First-principles data

* CoAl4 in #87: DFT-PBE density of states within about 0.2 eV of the Fermi level 0.467 states/eV per atom
* Au3Ag2In2Sn2 in Imm2: DFT (LDA) density of states within about 0.2 eV of the Fermi level 0.362 states/eV per atom
* Fe2RuPd in #47: DFT-r2SCAN density of states within about 0.2 eV of the Fermi level 1.014 states/eV per atom, mean Fermi velocity 3.141 10⁵ m/s, spin polarisation near the Fermi level -11.12 %, largest spin moment on one atom 2.860 μB
* ordered Zr0.5Ti0.5N in #123: vdW-DF2 density of states within about 0.2 eV of the Fermi level 0.429 states/eV per atom, mean Fermi velocity 7.007 10⁵ m/s